Computed values

formula; system; method; remark; result
CO adsorbed on Rh(211) precovered with 9.4 CO per nm²; 1.07 nm² cell; r2SCAN+rVV10//rev-vdW-DF2; "the same calculation in rev-vdW-DF2 missed its lab check on clean surfaces; the slab's lower magnetic state isn't used"; "adsorption energy, with more negative values meaning stronger binding -1.79 eV; change in adsorbate binding energy from the clean surface (positive = weakened, negative = strengthened) 0.58 eV"
Ru(chd)(CO)3 adsorbed on Ru(10-15) precovered with 5.9 O per nm²; 1.69 nm² cell, chd: 1,3-cyclohexadiene; optB88-vdW//rev-vdW-DF2; "the same calculation in rev-vdW-DF2 missed its lab check on clean surfaces; a ligand is bound by another atom than usual; the layer rearranges into a higher form than its reference, and a lower one may exist; an adsorbed state may be short-lived; the search may have missed a lower arrangement of the layer"; adsorption energy, with more negative values meaning stronger binding -2.58 eV